Computed values

Crystal  Case  Method  Remark  Isotropic component of the aluminum-27 hyperfine interaction [MHz]  ²⁷Al anisotropic hyperfine constant b (A∥ = a + 2b) [MHz]
AlN  Pd substitutional on Al (Pd<sub>Al</sub>), charge -1, spin 1, about Cs symmetry, nucleus: Al with 4 N at 1.85 to 1.91 Å, 3.09 Å from the atom with the most spin, mean of 2 alike  r²SCAN on HSE06 geometries  the isotropic part lacks core polarization  -3.94  0.41
sapphire (Al<sub>2</sub>O<sub>3</sub>)  Ga-O pair (Ga<sub>Al</sub>–O<sub>i</sub>), charge +1, spin 1/2, about C1 symmetry, nucleus: Al with 6 O at 1.76 to 1.96 Å, 1.77 Å from the atom with the most spin  r²SCAN on HSE06 geometries  the isotropic part lacks core polarization  -15.8  1.52